With PBE, we obtain for the (110) surface plane of stishovite (silica) (P4₂/mnm) (8.9 Å thin film) an ionization energy of 7.72 eV. In the lab, SiO2 (amorphous) shows an ionisation energy of 9.4 eV.